At the rev-vdW-DF2 level, cyclo[CH2CH2CH2CHCHCH] adsorbed on the mixed Si/Ti termination of C54-TiSi2(131), axes labelled a < b < c shows a d_min(C–Ti), adsorbate C to surface Ti of 2.56 Å, a d_min(C–Si), adsorbate C to surface Si of 2.00 Å and a longest C–C bond in the adsorbed species of 1.54 Å.